Simulation summary

monoclinic ZrO2 (P21/c), Ga on Zr's site next to N on O's site, charge -1, spin 1/2, on the O site with 3 Zr at a mean 2.09 Å, about C1 symmetry, nucleus: O with 1 Ga at 1.93 Å and 2 Zr at 2.01 to 2.13 Å, 2.82 Å from the atom with the most spin; r2SCAN on HSE06 geometries (remark: this charge is never the stable one; in a test radical the isotropic part was over 25% off the all-electron value); isotropic ¹⁷O hyperfine coupling a -4.42 MHz; axial ¹⁷O hyperfine coupling b (A∥ = a + 2b) -2.39 MHz
C-type Y2O3, Al_Y, charge +1, spin 1/2, on the Y site with 6 O at a mean 2.28 Å, about C1 symmetry, nucleus: O with 1 Al at 1.87 Å and 3 Y at 2.39 to 2.57 Å, 2.77 Å from the atom with the most spin; PBEsol on HSE06 geometries; isotropic ¹⁷O hyperfine coupling a -6.63 MHz; axial ¹⁷O hyperfine coupling b (A∥ = a + 2b) -20.6 MHz; quadrupole coupling eQVzz/h of ¹⁷O -1.77 MHz; net spin on the atom (in its Voronoi cell) 0.137 electrons
alpha-Al2O3, Ga_Al-Cl_O pair, charge 0, spin 1/2, about C1 symmetry, nucleus: O with 3 Al at 1.83 to 1.93 Å and 1 Ga at 1.98 Å, 1.98 Å from the atom with the most spin; r2SCAN on HSE06 geometries (remark: this charge is never the stable one; in a test radical the isotropic part was over 25% off the all-electron value); isotropic ¹⁷O hyperfine coupling a -132 MHz; axial ¹⁷O hyperfine coupling b (A∥ = a + 2b) -16.6 MHz
monoclinic Ga2O3, Bi_Ga, charge +1, spin 1/2, on the Ga site with 6 O at a mean 2.00 Å, about Cs symmetry, nucleus: O with 3 Ga at 1.89 to 2.13 Å and 1 Bi at 2.20 Å, 2.2 Å from the atom with the most spin; PBEsol on HSE06 geometries; isotropic ¹⁷O hyperfine coupling a -38.4 MHz; axial ¹⁷O hyperfine coupling b (A∥ = a + 2b) -15.5 MHz; net spin on the atom (in its Voronoi cell) 0.097 electrons